First-principles data

* InSe (C2/m), -1% biaxial strain parallel to (100): r2SCAN+D3(BJ) (remark: doubtful: it relaxed to a cell whose proportions differ from the given one's by over 8%) directionally averaged hole effective mass (harmonic mean) 0.306 m₀, strain energy 0.963 meV per atom, mean in-plane normal stress in the tension-positive convention -0.579 GPa [lab value: unstrained InSe (hexagonal): hole mass 0.5 m_e (in the basal plane)]
* Ga3AlNAs3 (R3m): r2SCAN mean atomic volume 20 A^3/atom
* SnIn2GeP4 (Fmm2), -1.5% biaxial strain in the (001) plane: r2SCAN distance from germanium to the furthest atom in its first coordination sphere 2.357 Å, strain component in the direction normal to (001) 2.208 %
* VPd2Au (P4/mmm): SevenNet-0 (machine-learned potential) polycrystalline shear modulus in the Voigt-Reuss-Hill approximation 49.13 GPa, Young's modulus (Voigt–Reuss–Hill average) 134.9 GPa, c11 275.5 GPa, c12 118.3 GPa, c13 152.4 GPa, c33 205.5 GPa
* Ti6Bi2O (C2/m): r2SCAN average DOS within approximately ±0.2 eV of the Fermi level 0.844 states/eV per atom
* CaAgGe (P63/mmc): PBEsol average DOS within approximately ±0.2 eV of the Fermi level 0.430 states/eV per atom, polycrystalline shear modulus in the Voigt-Reuss-Hill approximation 39.90 GPa, Young's modulus (Voigt–Reuss–Hill average) 98.14 GPa, c11 157.6 GPa, c12 50.68 GPa, c13 36.96 GPa
* NiAgCu6 (Pmm2): PET-OMat-S (machine-learned potential) B0 140 GPa
* LaNiGe (P63/mmc): r2SCAN mean atomic volume 21 A^3/atom
* BaY2FeO6 (R-3): rSCAN (remark: doubtful: it includes the strain energy of another functional's geometry) formation enthalpy -2.8 eV per atom
* TiCoNi2Al4 (P4/mmm): MS-B86bl formation enthalpy -0.5 eV per atom
* AgPtB (P-3m1), -3% uniaxial deformation along [11-20], cell otherwise fixed: PBEsol strain energy 7.361 meV per atom, uniaxial tensile stress (negative in compression) -6.398 GPa
* CoPt7 (Fm-3m): HISS (remark: doubtful) wavenumber of the lowest-lying optical phonon at the Brillouin zone centre (negative if imaginary) 85.98 cm⁻¹
* Zn2SnPbW2O12 (P-3): M11 calculated Eg (direct) 8.090 eV
* VMoPd10 (C2/m): PBEsol mean atomic volume 14 A^3/atom
* PICl6 (P-421m): rev-vdW-DF2 (remark: doubtful) directionally averaged hole effective mass (harmonic mean) 6.329 m₀
* CoAuCuBi3 (P-3m1), constrained to the CoAuCuSn3 lattice: PBEsol average DOS within approximately ±0.4 eV of the Fermi level 0.515 states/eV per atom